According to r2SCAN, Al [Cmcm] has a ρ_calc of 2.599 g/cm3, an avg. NN distance rNN of 2.752 Å, an a-axis lattice constant of 2.776 Å, a lattice constant b of 8.613 Å, a unit-cell parameter c of 2.884 Å and a mean bond length between the Al site and its 8 nearest neighbours of 2.784 Å. Experimentally, Al (Fm-3m) has a density of 2.7 g/cm³ (cast).
At the r2SCAN level, RbNbS2 [P-6m2] (remark: doubtful) shows a conduction-band effective mass of 0.45 mₑ.
At the PET-OMat-S (machine-learned potential) level, Ti2Hf2CN3 [Imm2] shows an average volume per atom of 11.0 Å^3/atom.
At the LDA level, Ge3Sb2SeTe5 [R3m] shows an average volume per atom of 27.4 Å^3/atom.